DFT results

According to r²SCAN+U, Y2FeSbO7 in Imma has an average on-site IFC (Y) of 194 N/m, an average on-site IFC (Fe) of 231 N/m, an average on-site IFC (Sb) of 621 N/m and an average on-site IFC (O) of 210 N/m.
At the DFT-r2SCAN level, AuO in C2/c shows an average on-site IFC (Au) of 316 N/m and an average on-site IFC (O) of 241 N/m.
According to DFT-r2SCAN, MgHfRh2 in Fm-3m has an average on-site IFC (Mg) of 122 N/m, an average on-site IFC (Hf) of 186 N/m and an average on-site IFC (Rh) of 156 N/m.
At the r²SCAN+U level, F₄MnV in P2₁/c, No. 14 shows an average on-site IFC (Mn) of 164 N/m, an average on-site IFC (V) of 246 N/m and an average on-site IFC (F) of 107 N/m.
According to DFT-r2SCAN, CaAu2F8 in I422 has an average on-site IFC (Ca) of 113 N/m, an average on-site IFC (Au) of 572 N/m and an average on-site IFC (F) of 147 N/m.
At the DFT-r2SCAN level, Al₂NiSc in Cmcm, No. 63 shows an average on-site IFC (Sc) of 111 N/m, an average on-site IFC (Ni) of 142 N/m and an average on-site IFC (Al) of 133 N/m.
According to DFT-r2SCAN, Na3SnSi3O9F in C2/m has an average on-site IFC (Na) of 61 N/m, an average on-site IFC (Sn) of 454 N/m, an average on-site IFC (Si) of 763 N/m, an average on-site IFC (O) of 338 N/m and an average on-site IFC (F) of 80 N/m.
According to DFT-r2SCAN, Ga₃La₃O₁₂Y₂ in Ia3̄d, No. 230 has an average on-site IFC (La) of 186 N/m, an average on-site IFC (Y) of 265 N/m, an average on-site IFC (Ga) of 332 N/m and an average on-site IFC (O) of 179 N/m.
According to DFT-r2SCAN, B₂S₄Sr in Cccm, No. 66 has an average on-site IFC (Sr) of 71 N/m, an average on-site IFC (B) of 247 N/m and an average on-site IFC (S) of 184 N/m.
At the DFT-r2SCAN level, B₂BaO₆Si in R3̄, No. 148 shows an average on-site IFC (Ba) of 103 N/m, an average on-site IFC (Si) of 452 N/m, an average on-site IFC (B) of 633 N/m and an average on-site IFC (O) of 373 N/m.
At the DFT-r2SCAN level, Al₅Co₆Fe in Cmmm, No. 65 shows an average on-site IFC (Fe) of 194 N/m, an average on-site IFC (Co) of 187 N/m and an average on-site IFC (Al) of 179 N/m.
At the r²SCAN+U level, FeO₄V-II shows an average on-site IFC (Fe) of 208 N/m, an average on-site IFC (V) of 761 N/m and an average on-site IFC (O) of 241 N/m.
According to r²SCAN+U, Ca₃CoIrO₆ in C2/c, No. 15 has an average on-site IFC (Ca) of 114 N/m, an average on-site IFC (Co) of 133 N/m, an average on-site IFC (Ir) of 679 N/m and an average on-site IFC (O) of 175 N/m.
According to DFT-r2SCAN, SSc₃ in Cmcm, No. 63 has an average on-site IFC (Sc) of 104 N/m and an average on-site IFC (S) of 103 N/m.
According to r²SCAN+U, CuF₆Mo in P1̄, No. 2 has an average on-site IFC (Cu) of 211 N/m, an average on-site IFC (Mo) of 569 N/m and an average on-site IFC (F) of 136 N/m.
At the DFT-r2SCAN level, CuLuS₂ in Pnma, No. 62 shows an average on-site IFC (Lu) of 135 N/m, an average on-site IFC (Cu) of 51 N/m and an average on-site IFC (S) of 130 N/m.
According to DFT-r2SCAN, O₇Pr₂Sn₂ in Fd3̄m, No. 227 has an average on-site IFC (Pr) of 205 N/m, an average on-site IFC (Sn) of 404 N/m and an average on-site IFC (O) of 193 N/m.
At the r²SCAN+U+rVV10 level, NiSb2F12 in P-1 shows an average on-site IFC (Ni) of 217 N/m, an average on-site IFC (Sb) of 795 N/m and an average on-site IFC (F) of 171 N/m.
According to r²SCAN+U, O₇Ti₂V₂ in P1, No. 1 has an average on-site IFC (Ti) of 454 N/m, an average on-site IFC (V) of 298 N/m and an average on-site IFC (O) of 211 N/m.
At the r²SCAN+rVV10 level, AcITl in R3̄m, No. 166 shows an average on-site IFC (Tl) of 100 N/m, an average on-site IFC (Ac) of 88 N/m and an average on-site IFC (I) of 38 N/m.
At the DFT-r2SCAN level, HfS₅Y₂ in Pnma, No. 62 shows an average on-site IFC (Y) of 116 N/m, an average on-site IFC (Hf) of 200 N/m and an average on-site IFC (S) of 127 N/m.
At the r²SCAN+rVV10 level, 4H-SnSe2 in P63mc shows an average on-site IFC (Sn) of 145 N/m and an average on-site IFC (Se) of 104 N/m.
At the DFT-r2SCAN level, B3 BeSe shows an average on-site IFC (Be) of 127 N/m and an average on-site IFC (Se) of 173 N/m.
According to DFT-r2SCAN, RbCO2N5 in Cc has an average on-site IFC (Rb) of 30 N/m, an average on-site IFC (C) of 803 N/m, an average on-site IFC (O) of 411 N/m and an average on-site IFC (N) of 640 N/m.
At the DFT-r2SCAN level, CdHg₂S₄Zn in I4̄2m, No. 121 shows an average on-site IFC (Hg) of 68 N/m, an average on-site IFC (Cd) of 91 N/m, an average on-site IFC (Zn) of 100 N/m and an average on-site IFC (S) of 124 N/m.
According to DFT-r2SCAN, H₆PtRb₂ in Fm3̄m, No. 225 has an average on-site IFC (Rb) of 30 N/m, an average on-site IFC (Pt) of 551 N/m and an average on-site IFC (H) of 97 N/m.
At the DFT-r2SCAN level, Na2ZnGeO4 in Pc shows an average on-site IFC (Na) of 66 N/m, an average on-site IFC (Zn) of 184 N/m, an average on-site IFC (Ge) of 587 N/m and an average on-site IFC (O) of 234 N/m.
At the r²SCAN+U level, Al₂MnO₆Ti in R3, No. 146 shows an average on-site IFC (Mn) of 178 N/m, an average on-site IFC (Al) of 284 N/m, an average on-site IFC (Ti) of 390 N/m and an average on-site IFC (O) of 242 N/m.
According to r²SCAN+rVV10, Mg₃MnSe₄ in Pmn2₁, No. 31 has an average on-site IFC (Mg) of 98 N/m, an average on-site IFC (Mn) of 103 N/m and an average on-site IFC (Se) of 113 N/m.
At the DFT-r2SCAN level, O₃SiSr in Pna2₁, No. 33 shows an average on-site IFC (Sr) of 126 N/m, an average on-site IFC (Si) of 755 N/m and an average on-site IFC (O) of 305 N/m.
At the DFT-r2SCAN level, Ca3Lu4O9 in R3 shows an average on-site IFC (Ca) of 126 N/m, an average on-site IFC (Lu) of 278 N/m and an average on-site IFC (O) of 160 N/m.
According to r²SCAN+rVV10, Al₂BaS₂Se₂ in Cccm, No. 66 has an average on-site IFC (Ba) of 65 N/m, an average on-site IFC (Al) of 196 N/m, an average on-site IFC (Se) of 128 N/m and an average on-site IFC (S) of 137 N/m.